Simulation summary

| formula | symmetry | functional | remark | net magnetic moment μ [μB/atom] |
|---|---|---|---|---|
| NiCr3O6 | I4_1/amd | r²SCAN+U | the magnetic order is undecided | 0.6 |
| TiCu3Si3 | Pmn21 | r2SCAN meta-GGA | - | 0.0 |